{"compound": "Ga5PAs3Sb", "space_group": "R3m", "method": "r²SCAN", "softest optical mode frequency at q = 0 (negative if unstable) [cm-1]": 41.15}
{"compound": "Ga₃B₄Sb₇", "space_group": "R3m", "method": "WC", "average DOS within approximately ±0.4 eV of the Fermi level [states/eV per atom]": 0.090}
{"compound": "cubic MgZrF₆", "method": "TM", "atomic volume [Å³ per atom]": 15.8}
{"compound": "Mo₆PtAg", "space_group": "Pm3̄", "method": "GGA-PBEsol", "softest optical mode frequency at q = 0 (negative if unstable) [cm-1]": 98.09, "dimensionless electron–phonon coupling λ_el-ph": 0.743, "electron mean free path λ (300 K) [nm]": 2.676}